Calculated properties

With r²SCAN, we obtain for the (210) face of LiLaCuAl intermetallic (space group F-43m, no. 216) a surface energy γ of 0.9 J m⁻².

Calculations on the (11-21) surface of BaMgO2 (space group P3121) with r²SCAN yield a surface energy γ of 1.1 J m⁻².

Calculations on a calcium metaborate(10-11) slab (space group P6₃, no. 173) with r²SCAN yield a surface energy γ of 1.0 J m⁻².

With r²SCAN, we obtain for the (100) surface of Ta3O6N (space group Pa-3) a surface energy γ of 0.8 J m⁻².